First-principles data

| compound | space group | method | remark | excess enthalpy over a mechanical mixture of C222 TiMo2Ge6 and C222 TiMo2Si6 [meV per atom] |
|---|---|---|---|---|
| monoclinic TiMo2Si3Ge3 | C2, #5 | r²SCAN-L | doubtful: it includes the strain energy of another functional's geometry | 31.99 |
| monoclinic TiMo2Si5Ge | C2, #5 | r²SCAN-L | doubtful: it includes the strain energy of another functional's geometry | 16.38 |